First-principles data

B2GP-PLYP-D3(BJ)//ωB97X-D3(BJ) predicts that the splitting of a free IrOCl2 molecule into neutral IrCl2 and O fragments (remark: not checked against measurements) has a bond dissociation energy (BDE) at 0 K of 4.59 eV. r2SCAN+rVV10 predicts that monoclinic (P21/c) Hf0.5Zr0.5O2 with Ca on 3.12% of the cation sites and compensating vacancies on 1.56% of the O sites (clamped to the polar phase's (111) plane at +2% biaxial strain, in its own lowest orientation, one quasi-random Zr16Hf15CaO63 cell) has an effective CN of Ca of 5.9, a mean Ca bond length of 2.280 angstrom, an effective CN of Hf of 6.6, a mean Hf bond length of 2.123 angstrom, an effective CN of Zr of 6.6 and a mean Zr bond length of 2.136 angstrom. r2SCAN+rVV10 predicts that polar orthorhombic (Pca21) ZrO2 ((111) film at -1% biaxial strain, single domain, axis 1 the long one and 3 along the polarization as counted from fluorite) (remark: not checked against measurements) has a piezoelectric constant e33 of -1.87 C/m², a piezoelectric constant e31 of -1.44 C/m², a piezoelectric constant e32 of -1.95 C/m², a piezoelectric constant e15 of -0.21 C/m² and a piezoelectric constant e24 of 0.73 C/m². r2SCAN with HSE06 band edges gives chromium at an interstitial site in zincblende AlP (remark: a lower state may be missing; a charge may not be stable) a zero-phonon line (ZPL) for electron capture at q = +2 of 2.01 eV, a lattice relaxation energy for electron capture by the +2 charge state of 0.18 eV, a mean phonon energy of the q → q − 1 electron-capture transition with q = +2 of 49 meV, a lower bound on the electron–phonon coupling strength (Huang–Rhys S) for electron capture at defect charge +2 of 3.7, a classical energy barrier to non-radiative electron capture by the defect in charge state +2 of 4.55 eV and a luminescence band width at room temperature for capture of an electron by the defect with charge +2 of 0.26 eV.